Calculated properties

hexagonal GaN, vacancy on the N sublattice paired with a Mn-on-Ga substitution, charge +1, spin 2, about Cs symmetry, nucleus: Ga with 4 N at 1.94 to 1.98 Å, 3.25 Å from the atom with the most spin by PBEsol on HSE06 geometries → quadrupole coupling eQVzz/h of ⁶⁹Ga 10.4 MHz, net spin on the atom (in its Voronoi cell) 0.012 electrons
monoclinic Ga2O3, Fe-on-Ga substitution paired with a Ca-on-Ga substitution, charge +1, spin 3/2, on the Ga site with 6 O at a mean 2.00 Å and the Ga site with 6 O at a mean 2.00 Å, about C1 symmetry, nucleus: Ga with 6 O at 1.91 to 2.11 Å, 3.06 Å from the atom with the most spin by PBEsol on HSE06 geometries (remark: the ground state is unsure) → quadrupole coupling eQVzz/h of ⁶⁹Ga 13.2 MHz, net spin on the atom (in its Voronoi cell) 0.001 electrons